{"compound": "Zn2Ca", "space_group": "Imma, No. 74", "method": "MS2", "C33 [GPa]": 73.7, "C44 [GPa]": 26.6, "C66 [GPa]": 19.4}
{"compound": "SnZr2C MAX phase", "method": "MS2", "C33 [GPa]": 242, "C44 [GPa]": 98.5, "C66 [GPa]": 88.2}